First-principles data

compound & system & theory & remark & result \\
\hline
corundum (aluminium oxide) & Cl_i, in the lowest-energy configuration along its migration path & DFT (r2SCAN) & a rival form or path lies close; not checked against measurements & relaxation volume (charge +1, Fermi level at the valence band top) 21.7 Å³; relaxation volume (charge +1, Fermi level at the conduction band bottom) 29.7 Å³ \\
wurtzite aluminium nitride & Si_Al–N_i complex, lowest formation energy configuration for each q & DD-r2SCAN & the pair may not be bound; not checked against measurements & relaxation volume (charge +2, Fermi level at the valence band top) 9.1 Å³; relaxation volume (charge +2, Fermi level at the conduction band bottom) 23.1 Å³; slope of the formation energy with tensile biaxial strain in the (001) plane (charge +2, Fermi level at the valence band top) -30 meV/%; slope of the formation energy with tensile strain under uniaxial stress along [100] (charge +2, Fermi level at the valence band top, minimum over orientations) -45 meV/%; slope of the formation energy with tensile strain under uniaxial stress along [100] (charge +2, Fermi level at the valence band top, maximum over orientations) 59 meV/% \\